Calculated properties

crystal	space group	system	observed	method	result
intermetallic CoPd	Cmmm	uniaxially strained by -2% along [001]	-	DFT-PBEsol	lattice parameter along the a axis 5.283 angstrom; lattice parameter b 10.61 angstrom; c 3.599 angstrom; ρ_calc 10.89 g/cc; average nearest-neighbor distance ⟨d_NN⟩ 2.520 angstrom; shortest bond length from Co to its first coordination sphere 2.495 angstrom
bcc chromium	-	-	a = 2.885 Å (bcc, 293 K), density 7.16 g/cm³ (300 K)	DFT-PBEsol	lattice parameter along the a axis 2.818 angstrom; ρ_calc 7.718 g/cc; average nearest-neighbor distance ⟨d_NN⟩ 2.440 angstrom
sodium bismuth sulfide	R-3m	1.5 GPa	-	DFT-PBEsol	lattice parameter along the a axis 3.981 angstrom; c 19.85 angstrom; ρ_calc 5.414 g/cc; average nearest-neighbor distance ⟨d_NN⟩ 2.818 angstrom; shortest bond length from S to its first coordination sphere 2.804 angstrom; longest center-to-vertex distance in the S coordination polyhedron 2.860 angstrom
In4Te2SeS	P3m1	P3m1 atomic arrangement with 25% mixed pairs	-	PBE+D3(BJ)	lattice parameter along the a axis 4.132 angstrom; c 16.90 angstrom; ρ_calc 5.487 g/cc; average nearest-neighbor distance ⟨d_NN⟩ 2.714 angstrom